Task: estimate the DFT (PBEsol) result for HfTa in C2/m, No. 12.
Answer: average distance from the Ta site to its first coordination shell 3.014 angstrom

Q: What does DFT (PBE) give for Ta5O12 in C2?
A: The average distance from the Ta site to its first coordination shell is 1.941 angstrom.